Calculated properties

With PBEsol, we obtain for CoSi2V5 in No. 115 a ΔH_f of -0.55 eV atom⁻¹.